DFT results

| crystal | symmetry | system | method | remark | result |
|---|---|---|---|---|---|
| Na2InAsIBr5 | P1 | - | mBEEF | doubtful | effective mass of electrons 0.84 mₑ |
| PdPtHf2 | Amm2, no. 38 | - | r²SCAN+SOC | - | N(E) within ~0.2 eV of EF 0.517 states/eV per atom; mean Fermi speed 3.723 10⁵ m/s |
| ordered CaS0.75Se0.25 | P4/mmm, no. 123 | - | DFT-LDA | - | calculated energy gap 1.97 eV |
| ZrAl3-type Pd3In | I4/mmm | -1% biaxial strain in the (100) plane | GGA-PBEsol | doubtful: the average over energy may be far from the value at the Fermi level itself, and can even change the other way | N(E) within ~0.2 eV of EF 0.467 states/eV per atom |
| PtTeSe | P3m1 | - | GGA-PBEsol | doubtful: it relaxed to a cell whose proportions differ from the given one's by over 8% | in-plane ρ0 × λ (⊥ c) 19.43 10⁻¹⁶ Ω m²; ρ0λ along c 21.64 10⁻¹⁶ Ω m² |
| InAuSb | P4/nmm, no. 129 | - | MACE-MPA-0 (machine-learned potential) | without LO-TO splitting | ω_max(Γ) 124 cm^-1 |
| In4P3Bi | P-43m | - | r²SCANh | - | calculated minimum direct energy gap 0.336 eV |
| MnIr3 | P4/mmm | +2.25% biaxial strain in the (110) plane, other dimensions held | WC | not the ground state | N(E) within ~0.4 eV of EF 1.048 states/eV per atom; largest atomic spin magnetic moment 2.583 μ_B |
| Zn3CdMg2Te6 | P3m1, no. 156 | - | evGW0@r²SCAN | - | calculated energy gap 2.48 eV |
| BiMnLaO6 | P312, no. 149 | - | DFT-LDA | not the ground state | net spin moment 0.33 Bohr magnetons per atom |
| ordered CaZnS1.25Se0.75 | P3m1, no. 156 | - | DFT-LDA | - | hole effective mass (harmonic mean over directions) 0.488 mₑ |
| CdPt5 | P4/mmm, no. 123 | - | optB88-vdW | - | cell volume per atom 16.3 Å³ per atom |